## S on O's site near the interface of amorphous HfO2 on monolayer MoS2, 1.4 Å into the amorphous HfO2 from interface 2, at a site bonded to 3 Hf
HISS results
remark: one site in one model; a metastable level in HSE06; includes a wider rearrangement of the stack; the same calculation in HSE06 missed its lab check
transition level above valence band of monolayer MoS2 (+1/0): 0.83 eV

## O vacancy near the interface of amorphous Al$_{2}$O$_{3}$ on monolayer MoS$_{2}$, 1.5 Å into the amorphous Al2O3 from interface 1, at a site bonded to 3 Al
r2SCAN+rVV10 results
remark: one site in one model; one charge is only metastable; a charge may be bound only by the small cell; the same calculation in HSE06 missed its lab check
transition level above valence band of monolayer MoS2 (+1/0): 1.94 eV